First-principles data

According to r2SCAN, a N interstitial in Y2Zr2N3 [C2/m] has an interstitial nitrogen binding energy of 3.42 eV, an excess volume of the cell with one added N atom over the pristine cell of -4.9 Å3 and a change in the cell's net magnetic moment due to a single nitrogen interstitial of 0.00 μB.